First-principles data

Pt5Cu7 in Cm (-1.5% biaxial strain in the (001) plane) was studied in r2SCAN, where its lattice constant a equals 11.12 Å, its lattice constant b equals 3.704 Å, its lattice constant c equals 8.501 Å, its density equals 14.99 g/cm³, its mean distance to the nearest neighbour equals 2.559 Å and its shortest distance from Pt to its first shell of neighbours equals 2.559 Å.
trigonal Nb2MoSe4Te2 in P3m1 was studied in HSE06, where its theoretical band gap equals 0.00 eV.
rhombohedral MgIn2SiSe6 in R-3 was studied in HSE06, where its theoretical band gap equals 0.68 eV.
Within PBEsol, trigonal Li2ThBi2 in P-3m1 is found to have an electron effective mass of 0.35 m_e.
Within r2SCAN, tetragonal Sn3Cd3Se5Te in P4mm is found to have a volume of 26.2 Å³/atom.
Within SevenNet-l3i5 (machine-learned potential), Ba2SrRu3O9 in R-3m is found to have a formation energy of -1.76 eV/atom.
Cu2HgSnTe4 in Fmm2 was studied in HSE06, where its theoretical band gap equals 0.46 eV.
Within HSE06+D3, C6Cl2N2S4 in P21/c (+2.4% biaxial strain in the (001) plane, other dimensions held) (remark: doubtful) is found to have a hole mass (harmonic mean over directions) of 4.594 m_e.
RbAgSiBr6 in P312 was studied in SevenNet-0+D3(BJ) (machine-learned potential) (remark: without LO-TO splitting), where its highest zone-center phonon equals 380 cm-1.
Within PBEsol, rhombohedral Mn5Ga2C3 in R-3m (on the lattice of Ti5Ga2C3) is found to have a density of states within about 0.2 eV of the Fermi level of 0.626 states/eV per atom, a spin polarisation near the Fermi level of -31.78 % and a largest spin moment on one atom of 2.465 μB.
Within SCAN, monoclinic ordered Si0.5Ge0.5O2 in P21/c (remark: doubtful: it includes the strain energy of another functional's geometry) is found to have a formation energy of -2.39 eV/atom.
hexagonal Mg3La3Pt2Pd in P-62m (-1% biaxial strain in the (0001) plane) was studied in MS1, where its volume equals 23.1 Å³/atom.
monoclinic Ir3PtPd3Al in C2/c (on the lattice of Ni3PtPd3Al) was studied in PBEsol, where its mean distance to the nearest neighbour equals 2.595 Å and its mean distance from the Ir site to its 12 nearest neighbours equals 2.638 Å.
Within SevenNet-0 (machine-learned potential), SbGaBr6 in R-3 (remark: without LO-TO splitting) is found to have a highest zone-center phonon of 166 cm-1.
Within HSE06, scheelite LuNbO4 (+2.4% biaxial strain in the (001) plane) is found to have a theoretical smallest direct gap of 5.535 eV and a mean in-plane stress, positive in tension of 7.585 GPa.
cubic Xe in Fm-3m was studied in r2SCAN+D3(BJ), where its electron effective mass equals 0.40 m_e.
Within HSE06+BSE, Na4WO5 in I4 is found to have a binding energy of the lowest direct exciton of 2.132 eV, an energy of the lowest bright exciton of 3.729 eV and a refractive index at 589 nm with excitons of 1.887.
Within DD-r2SCANH, C10H10O2S2 in C2/c (-0.75% biaxial strain in the (010) plane) is found to have a theoretical band gap of 6.33 eV.
Within MACE-MPA-0 (machine-learned potential), tetragonal RhPt5Ag4 in P4/mmm is found to have a volume of 16.2 Å³/atom.
Within PBEsol, rhombohedral CaZrN2 in R-3m (P2/m order with 50% unlike pairs) is found to have an energy relative to the R-3m order of 0.000 meV/atom.
C14H4S12 in P-1 (at 2 GPa) was studied in HSE06+D3(BJ), where its theoretical smallest direct gap equals 1.739 eV.
C12H8N2S4 in P-1 was studied in mBEEF (remark: doubtful: it includes the strain energy of another functional's geometry), where its formation energy equals 0.05 eV/atom.
Within LDA+U, monoclinic VNO2F6 in C2/m is found to have a theoretical smallest direct gap of 3.492 eV.
monoclinic FrK2AgAu2Bi2 in C2/m was studied in r2SCAN, where its volume equals 34.0 Å³/atom.